{"compound": "hexagonal yttrium monoaluminate", "space_group": "P6₃/mmc", "method": "AM05", "remark": "doubtful: it includes the strain energy of another functional's geometry", "E − E(I4/mcm) [meV/atom]": 59.20}
{"compound": "Al2Cu", "space_group": "P4/mmm", "method": "PBE+D3(BJ)", "remark": "doubtful: it includes the strain energy of another functional's geometry", "E − E(I4/mcm) [meV/atom]": 169.1}
{"compound": "indium(II) selenide", "space_group": "P6₃mc", "method": "revTPSS", "remark": "doubtful: it includes the strain energy of another functional's geometry", "E − E(I4/mcm) [meV/atom]": 195.0}
{"compound": "cubic LaAlO3", "space_group": "Pm-3m", "method": "DFT (LDA)", "E − E(I4/mcm) [meV/atom]": 3.35}
{"compound": "cubic SrHfO3", "space_group": "Pm-3m", "method": "PW91", "remark": "doubtful: it includes the strain energy of another functional's geometry", "E − E(I4/mcm) [meV/atom]": 32.77}